crystal	symmetry	theory	enthalpy of formation [eV atom⁻¹]
UGeTe<sub>4</sub>	Cmc2<sub>1</sub>, No. 36	r2SCAN+rVV10	-0.5
Mg<sub>3</sub>IrIn<sub>3</sub>Ge<sub>2</sub>	P-62m, No. 189	r2SCAN	-0.2